DD-r2SCAN gives the point defect C_{O} in magnesium oxide (μ_tot(q = +3) = 1 μB, μ_tot(q = +2) = 2 μB, q = +3 in a metastable atomic configuration) (remark: it has rearranged away from the named sites; one charge is never the lowest (negative U)) a ΔQ (+3/+2) of 5.80 amu^½ Å and a largest single-atom relaxation between charge states +3 and +2 of 1.09 Å.
DD-r2SCAN gives the (Va_{C}–Sn_{C}) defect complex in cubic diamond (carbon) (net spin moment: 1 μB for charge -1, 0 μB for charge -2) a ΔQ (-1/-2) of 0.19 amu^½ Å and a largest single-atom relaxation between charge states -1 and -2 of 0.01 Å.
HSE06 gives interstitial oxygen near the interface between amorphous Al2O3 and bixbyite In2O3(001) (0.0 Å into the amorphous Al2O3 from interface 2, bonded to 1 Al + 1 In + 1 O at charge +2, bonded to 4 In at charge -2) (remark: one site in one model; not converged with the cell's size; this method missed its lab check; includes rebonding) a ΔQ (+2/0) of 10.9 amu^½ Å.
r²SCAN gives vanadium at the Ga position in gallium antimonide (net spin moment: 2 μB for charge 0, 3 μB for charge -1) (remark: one charge would lose its carrier to a band) a ΔQ (0/-1) of 3.45 amu^½ Å and a largest single-atom relaxation between charge states 0 and -1 of 0.19 Å.
DD-r2SCAN gives Re on Ga's site in beta-Ga2O3 (space group C2/m) (on the Ga site with 4 O neighbours at a mean 1.84 Å, net spin 0 μB at charge +4 and 1 μB at charge +3, in a metastable form at charge +3) a ΔQ (+4/+3) of 9.41 amu^½ Å and a largest single-atom relaxation between charge states +4 and +3 of 0.63 Å.
r²SCAN gives O on N's site next to interstitial H in β-Si3N4 (space group P63/m) (on the N site with 3 Si neighbours at a mean 1.74 Å, net spin 0 μB at charge -2 and 1 μB at charge -3, in a metastable form at charge -2) (remark: it has rearranged away from the named sites; one charge is never the lowest (negative U); the pair isn't bound at some charges) a ΔQ (-2/-3) of 2.38 amu^½ Å and a largest single-atom relaxation between charge states -2 and -3 of 0.24 Å.
HISS gives the point defect Ru_{Cd} in cadmium telluride (net spin moment: 0 μB for charge +2, 1 μB for charge +1) a ΔQ (+2/+1) of 5.53 amu^½ Å and a largest single-atom relaxation between charge states +2 and +1 of 0.21 Å.
HSE06 predicts that the Al_Si substitutional defect near the Si3N4/Al0.25Ga0.75N interface, polar-face model (amorphous Si3N4 on Al0.25Ga0.75N(0001) (metal polarity), interface 1, 2.6 Å into the Si3N4, N coordination 4) (remark: one site in one model; involves a charge at which the stack's own anions bond to each other; the defect moves or rebonds away from this site; not converged with the cell's size; this method missed its lab check; includes rebonding) has a ΔQ (+1/-1) of 9.7 amu^½ Å.
HSE06 gives the (Sb_{Si}–Bi_{Si}) defect complex in silicon (net spin moment: 1 μB for charge +1, 0 μB for charge 0) (remark: it has rearranged away from the named sites; the pair isn't bound at some charges) a ΔQ (+1/0) of 10.94 amu^½ Å and a largest single-atom relaxation between charge states +1 and 0 of 0.78 Å.
HISS predicts that the (S_{N}–Mn_{Ga}) defect complex in gallium nitride (net spin moment: 3 μB for charge +2, 4 μB for charge +1) (remark: the pair isn't bound at some charges) has a ΔQ (+2/+1) of 1.47 amu^½ Å and a largest single-atom relaxation between charge states +2 and +1 of 0.16 Å.
r²SCAN predicts that the (Va_{O}–C_{Si}) defect complex in alpha-quartz silica (μ_tot(q = -2) = 0 μB, μ_tot(q = -3) = 1 μB, q = -2 in a metastable atomic configuration) (remark: it has rearranged away from the named sites; an unsure charge correction) has a ΔQ (-2/-3) of 12.83 amu^½ Å and a largest single-atom relaxation between charge states -2 and -3 of 1.61 Å.
r²SCAN predicts that Bi on Zn's site in wurtzite ZnO (space group P63mc) (net spin 1 μB at charge +2 and 0 μB at charge +1) (remark: one charge would lose its carrier to a band) has a ΔQ (+2/+1) of 1.52 amu^½ Å and a largest single-atom relaxation between charge states +2 and +1 of 0.14 Å.
DD-r2SCAN gives the point defect Co_{Y} in cubic yttria (yttrium site having 6 oxygen neighbours, mean distance 2.28 Å, excess of spin-up over spin-down worth 5 μB at charge +3 and 6 μB at charge +2) (remark: the same atoms are lower as another defect; may be a broken-symmetry spin state; the spin is unsure) a ΔQ (+3/+2) of 2.89 amu^½ Å and a largest single-atom relaxation between charge states +3 and +2 of 0.20 Å.
HSE06 gives V_Ge near the SiO2/Si0.75Ge0.25(110) interface with Si0.75Ge0.25 coherently strained to Si (2.8 Å into the Si0.75Ge0.25 from interface 1, site bonded to 4 Si) (remark: one site in one model; one charge is only metastable; the defect moves or rebonds away from this site; includes a wider rearrangement of the stack; not converged with the cell's size; this method missed its lab check; includes rebonding) a ΔQ (+2/0) of 24.3 amu^½ Å.
HSE06 predicts that an O vacancy near the interface of Al2O3 on Ge(001) (6.0 Å into the amorphous Al2O3 from interface 1, the upper (001) face of Ge against Al2O3, at a site bonded to 3 Al) (remark: one site in one model; one charge is only metastable; includes a wider rearrangement of the stack; not converged with the cell's size; a lower structure may be missing; this method missed its lab check; includes rebonding) has a ΔQ (+2/+1) of 19.8 amu^½ Å.
HISS predicts that C on O's site next to Sn on Hf's site in monoclinic HfO2 (space group P21/c) (on the O site with 3 Hf neighbours at a mean 2.08 Å, net spin 1 μB at charge +3 and 0 μB at charge +2) (remark: it has rearranged away from the named sites; one charge is never the lowest (negative U)) has a ΔQ (+3/+2) of 2.58 amu^½ Å and a largest single-atom relaxation between charge states +3 and +2 of 0.28 Å.
DD-r2SCAN gives the (Va_{Ge}–Va_{Ge}) defect complex in zinc-blende Si0.5Ge0.5 (ordered alloy, total magnetic moment 0 μB for q = 0 and 1 μB for q = -1) (remark: the same atoms are lower as another defect; the spin is unsure; may be a broken-symmetry spin state) a ΔQ (0/-1) of 2.39 amu^½ Å and a largest single-atom relaxation between charge states 0 and -1 of 0.30 Å.
r²SCAN gives the point defect N_{O} in monoclinic zirconium dioxide (space group P2_1/c) (O site with Zr coordination number 3 and average bond distance 2.09 Å, supercell moment 1 μB for charge 0, 0 μB for charge -1, metastable atomic arrangement for charge -1) (remark: one charge is never the lowest (negative U)) a ΔQ (0/-1) of 2.08 amu^½ Å and a largest single-atom relaxation between charge states 0 and -1 of 0.13 Å.
HSE06+D3(BJ) gives S replacing O near the interface of amorphous HfO2 on a single WS2 layer (site in the amorphous HfO2 film, 6.0 Å off interface 1, CN = 3 (Hf)) (remark: one site in one model; this method missed its lab check; includes rebonding) a ΔQ (+2/0) of 19.2 amu^½ Å.
HISS predicts that the point defect Fe_{Hf} in ordered Hf0.5Zr0.5O2 (space group Pc) (net spin moment: 5 μB for charge -1, 4 μB for charge -2) has a ΔQ (-1/-2) of 1.71 amu^½ Å and a largest single-atom relaxation between charge states -1 and -2 of 0.18 Å.
HSE06 predicts that O_i point defect near the interface of a-HfO2 on a-SiO2 (z = 6.0 Å into a-HfO2 (z = 0 at interface 1), nearest bonded atoms 2 O at q = +2 and 3 Hf at q = -2) (remark: one site in one model; includes a wider rearrangement of the stack; the defect moves or rebonds away from this site; not converged with the cell's size; its depth differs with its charge; this method missed its lab check; includes rebonding) has a ΔQ (0/-2) of 24.4 amu^½ Å.
HISS gives a vacancy of Al in theta-Al2O3 (space group C2/m) (on the Al site with 4 O neighbours at a mean 1.77 Å, net spin 2 μB at charge +1 and 3 μB at charge 0) (remark: the spin is unsure) a ΔQ (+1/0) of 5.93 amu^½ Å and a largest single-atom relaxation between charge states +1 and 0 of 0.94 Å.
HISS gives B on C's site next to a vacancy of Si in 4H-SiC (space group P63mc) (on the hexagonal site of C and the hexagonal site of Si, net spin 0 μB at charge +1 and 1 μB at charge 0) (remark: one charge is never the lowest (negative U); the same atoms are lower as another defect; the spin is unsure; it has rearranged away from the named sites) a ΔQ (+1/0) of 1.72 amu^½ Å and a largest single-atom relaxation between charge states +1 and 0 of 0.19 Å.
HSE06 predicts that the (W_{In}–Sn_{In}) defect complex in monoclinic IGZO (space group P2/m) (ordered cations, on the In site with 6 O neighbours (mean 2.19 Å) and the In site with 6 O neighbours (mean 2.19 Å), spin 1 μB at q = +3 and 2 μB at q = +2, metastable configuration at q = +2) (remark: the pair isn't bound at some charges) has a ΔQ (+3/+2) of 1.97 amu^½ Å and a largest single-atom relaxation between charge states +3 and +2 of 0.14 Å.